Calculated properties

Formula & System & Theory & Remark & Result \\
\hline
gas-phase reaction HfI2 → HfI + I & - & PBE0-D3(BJ) & - & Hf-I internuclear distance to the outgoing ligand in the undissociated reactant 2.672 Å; total Mayer-Wiberg bond order to the leaving ligand 1.07; relaxed force constant of the breaking bond 165 N/m; QTAIM charge of the leaving ligand in the reactant -0.60 e; electronic dissociation energy to unrelaxed fragments 416 kJ mol⁻¹ \\
TiAl(110) (γ phase, Al termination) with C on one top-plane Al site & indices of the four-atom cell, C relaxes off the site & rev-vdW-DF2 & - & vertical position of C above the clean surface's outermost atoms -0.87 Å; C displacement from the ideal lattice site 0.87 Å; nearest-neighbor C–Al distance 2.06 Å; nearest-neighbor C–Ti distance 2.20 Å; Bader charge of the carbon atom -1.91 e; max. host atom displacement 0.32 Å \\
gaseous Zr(OEt)4 & - & PBE0-D3(BJ) & - & dipole moment 0.06 D; HOMO level -7.40 eV; calculated H-L gap 7.14 eV; zero-point vibrational energy (ZPVE) 734.0 kJ mol⁻¹; S° at T = 298 K 624 J/(mol K); harmonic wavenumber of the strongest infrared band 1201 cm⁻¹ \\
amorphous InGaO_x (In/Ga = 1/1) & O atom (bonded to 1 In and 2 Ga; 3.80 Å from the defect) at an O vacancy holding one H (charge -1; as H on metal; the missing O was bonded to 3 In and 1 Ga; nearest metals In at 2.0 Å, Ga at 2.1 Å, In at 2.2 Å, In at 2.4 Å and Ga at 3.2 Å) & r²SCAN & not checked against measurements; a learned potential made the glass; it may ionize in a larger cell; metals trap two of the electrons, and in HSE06 such forms are almost never as stable as charge +1; without the cell's charged background, about 0.2 eV higher per unit of positive charge; with the core hole its sign may differ & O 1s binding energy shift without final-state effects, relative to the O average in the defect-free film -0.05 eV; defect-induced initial-state shift in the O 1s binding energy of the same atom -0.25 eV \\
elementary step CH3OH* + I* → CH3O* + HI* on Mo(321) & - & harmonic transition-state theory on RPBE//rev-vdW-DF2 & - & log10 of the forward reaction rate per site in s⁻¹ at unit coverages and 200 °C 2.3; log10 of the forward reaction rate per site in s⁻¹ at unit coverages and 300 °C 4.1; log10 of the forward reaction rate per site in s⁻¹ at unit coverages and 400 °C 5.3; log10 of the reverse rate constant in s⁻¹ at 300 °C, per site at unit coverages 9.5 \\
substitutional Si on the Cu sublattice at the (211) twin boundary in θ-CuAl2 & one solute atom per 0.74 nm² & RPBE & not checked against measurements & energy of the solute at its most stable segregation site minus that on a substitutional site in bulk CuAl2 -0.13 eV \\
gas-phase dissociative ionization e⁻ + GeCl3(acac) → GeCl3⁺ + acac + 2 e⁻ & acac: acetylacetonato & PBE0-D3(BJ)//ωB97X-D3(BJ) & not checked against measurements & thermochemical threshold at 0 K 11.39 eV \\
clean RuAl(110) & W atom (in F4W; bonded to 4 F, and to Ru of the surface) of reacted WF6 (split into F4W (on Al and Ru) and 2 × F (on Al and Ru)), coverage 1.00 per nm² & r2SCAN on r2SCAN+rVV10 geometries & other products may be lower & W Bader charge (ground state) 2.25 e; Bader charge on W in the core-hole state, including the charge of the hole 1.85 e; Bader electrons gained by the adsorbate upon core-hole creation (overestimates the charge transfer) 1.27 \\